When antipolar Pbca-ZrO$_2$ with 3.12% of the host cations replaced by gadolinium and 3.12% by niobium (σ = 0, single SQS configuration, Zr$_{30}$GdNbO$_{64}$) is calculated with r2SCAN+rVV10 (remark: not checked against measurements), the pseudocubic lattice parameter, shortest axis is 5.038 Å, the middle pseudocubic lattice parameter is 5.090 Å and the longest pseudocubic lattice parameter is 5.265 Å.
When a single adsorbed oxygen atom on bare (0001)-oriented theta-TaN terminated by its tantalum plane is calculated with rev-vdW-DF2, the shortest distance to an Ta atom at the transition state of the lowest-barrier hop is 2.00 Å, the saddle-point height over the outermost atom of the clean surface, lowest-energy hopping path is 1.30 Å, the q$_{Bader}$ at the saddle point of the easiest hop is -1.23 e and the absolute Hirshfeld spin moment of the adatom at the saddle point of the easiest hop is 0.00 μ_B.
When the reaction O-Hf(NEtMe)3* + H2Se → O-Hf(NEtMe)2(SeH)* + HNEtMe (co-reactant's ligand exchange; following O-H* + Hf(NEtMe)4 → O-Hf(NEtMe)3* + HNEtMe; the grafted Hf is bonded to one O and one OH of the surface) on OH-terminated α-cristobalite SiO$_2$(101), 4.9 single SiOH/nm² (1.63 nm² simulation cell) is calculated with r2SCAN+rVV10 (remark: not checked against measurements), the E$_{ads}$ of the unreacted molecule (negative = bound) is -0.46 eV and the E$_{rxn}$ at the most stable site found (separated products vs. separated reactants) is -0.56 eV.
When Gd-substituted wurtzite GaN (16.7% cation-site substitution) ((0001)-oriented film at +3% biaxial strain, single Ga$_{40}$Gd$_8$N$_{48}$ special quasirandom structure) is calculated with LDA (remark: not checked against measurements), the a-axis lattice parameter is 3.360 Å and the unit-cell dimension along the c axis is 5.099 Å.
When a free-standing slab model of the (100) surface of polar orthorhombic Pmn2_1 HfO$_2$ containing 5 cation layers (indexed with a = 3.4 Å, b = 5.1 Å, c = 3.8 Å, no adsorbates) is calculated with r2SCAN+rVV10 (remark: this method missed its lab check), the surface relaxation of the metal-layer spacing d_1,2 compared with the bulk crystal (first layer outermost, mean of both surfaces) is -16.6 % and the surface relaxation of the metal-layer spacing d_2,3 compared with the bulk crystal (first layer outermost, mean of both surfaces) is 6.0 %.
We ran rev-vdW-DF2 on SiFI* → SiF* + I* on the Ni/Si-terminated NiSi(010) surface (lattice parameters b < a < c) (remark: this method missed its lab check) and found that its barrier height from the adsorbed reactant to the transition state is 0.22 eV.
We ran r2SCAN molecular dynamics on the recoil ejection of H from the surface of Ru(0001), with a full layer of H in fcc hollows (PKA: outermost H with 3 H–Ru bonds to the surface, direction: outward normal, cell: 1.01 nm², temperature: 0 K) (remark: not checked against measurements) and found that its outward E$_{kin}$ of H after escape (estimate for 2.982 eV recoil) is 0.07 eV and its outward E$_{kin}$ of H after escape (estimate for 4.357 eV recoil) is 1.45 eV.
When the reaction IrH(PF3)4(g) + 23/2 H2(g) → Ir(s) + 4 PH3(g) + 12 HF(g) is calculated with optB88-vdW//rev-vdW-DF2 (remark: this method missed its lab check, putting depositions too far uphill), the reaction energy without zero-point or thermal corrections is 8.15 eV, the ΔG$_{rxn}$ (200 °C, each gas at 1 bar) is 5.27 eV, the ΔG$_{rxn}$ (300 °C, each gas at 1 bar) is 4.52 eV and the ΔG$_{rxn}$ (400 °C, each gas at 1 bar) is 3.79 eV.
When polar orthorhombic (Pca21) HfO$_2$ with Sr on 3.12% of the cation sites and compensating vacancies on 1.56% of the O sites (-3% biaxially strained (001) film, disorder represented by a single Hf$_{31}$SrO$_{63}$ SQS, concerted polarization flip via Pbcm as the oxygens pass between cations from one side of their plane to the other) is calculated with r2SCAN (remark: not checked against measurements), the polarization switching barrier is 132.1 meV per formula unit, the energy of the polarization-reversed state with respect to the starting state, for a fixed dopant arrangement is -0.1 meV per formula unit and the half of the polarisation reversal 2P_s along the c-axis is 64.8 μC/cm2.
We ran PBEsol on HSE06 geometries on a tungsten dopant on a silicon site in 4H-CSi in P6$_3$mc (4H polytype, charge 0, spin 1, on the quasi-cubic site of Si, about C3v symmetry, nucleus: C with 3 Si at 1.87 to 1.88 Å and 1 W at 2.07 Å, 2.07 Å from the atom with the most spin) and found that its A$_{iso}$(¹³C) is -11.8 MHz, its axial component b of the carbon-13 hyperfine tensor (A∥ = a + 2b) is -0.20 MHz and its site spin magnetisation (Voronoi-cell integration) is 0.064 electrons.
When the transition state of the gas-phase ligand exchange GeCl4 + Zn(C2H5)2 → GeCl3CH2CH3 + Zn(C2H5)Cl (singlet path) is calculated with ωB97X-D3(BJ), the Zn···Cl separation in the nascent bond is 2.68 Å and the Zn–Cl Mayer bond order (forming bond) is 0.21.
When SiH$_3$SiH$_2$ adsorbed on Mo(110) already carrying 10.7 Si adatoms per square nanometre (periodic surface cell of 1.12 square nanometres) is calculated with rev-vdW-DF2, the adsorbate net charge from Bader charge analysis is 0.16 e, the ΔWF on adsorption is -0.20 eV and the highest-frequency harmonic mode of the adsorbate is 2158 cm⁻¹.
When the gas-phase reaction AlH2Cl → AlHCl + H is calculated with ωB97M-V//PBE0-D3(BJ) (remark: not checked against measurements), the molar enthalpy of reaction at 298 K is 356.1 kJ/mol.
We ran HSE06 on r2SCAN geometries on an In atom (neighbours O at 2.09, 2.10, 2.11, 2.17 and 2.21 Å; nearest metal Ga at 3.07 Å; 2.34 Å from the defect) at an O vacancy (charge +1; the missing O was bonded to 4 In; nearest metals In at 1.9 Å, In at 2.1 Å, In at 2.3 Å, In at 2.5 Å and Ga at 3.4 Å) in indium gallium oxide (amorphous, 2 In per 1 Ga) (remark: a learned potential made the glass; it may ionize in a larger cell; this form is never the stable one in HSE06) and found that its spin-up minus spin-down s-electron count in the atomic PAW sphere is 0.011 electrons, its n$_p$↑ − n$_p$↓ within the atomic PAW sphere is 0.004 electrons and its d contribution to the atomic spin moment inside the PAW sphere is 0.004 electrons.
When an O atom (bonded to 1 In, 1 Ga and 1 Zn; to 1 In, 1 Ga and 2 Zn without the defect; 2.55 Å from the defect) at an O vacancy (charge 0; the missing O was bonded to 2 In and 1 Ga; nearest metals In at 1.5 Å, In at 2.0 Å, Ga at 2.9 Å, Ga at 3.2 Å and In at 3.2 Å) in amorphous InGaZnO$_4$ with a low mass density of 5.53 g cm⁻³ is calculated with LAK on r2SCAN geometries (remark: such values missed their lab check; a learned potential made the glass), the nuclear quadrupole coupling constant C_Q of ¹⁷O is 4.73 MHz.
We ran r2SCAN-D4//ωB97X-D3(BJ) on the gas-phase dissociative electron attachment e⁻ + TeMeBr → TeMe⁻ + Br (remark: not checked against measurements) and found that its E$_{th}$ (thermochemical, 0 K) is 0.59 eV.